First-principles data

* adsorbed Rh(CH₂CHCCH₂) on Rh(211): rev-vdW-DF2 minimum Rh(ads)-Rh(surf) bond distance 2.59 Å, minimum bond length from adsorbed-species carbon to surface rhodium 1.98 Å, longest C-C bond length in the adsorbate 1.47 Å, maximum Rh-C bond length within the adsorbate 2.21 Å